Simulation summary

Formula; Case; Functional; Remark; Length of the shortest bond from oxygen to surface ruthenium [Å]; Longest adsorbate–surface O–Ru bond [Å]; Δz above the uppermost heavy atom of the adsorbate-free surface [Å]
clean Ru(0001) surface; O atom (bonded to 3 Ru of the surface) of the adsorbed product of the step RuO4 → RuO3* + O*, at a coverage of 0.99/nm²; r²SCAN+rVV10; the product may have lower forms; 1.97; 2.01; 1.2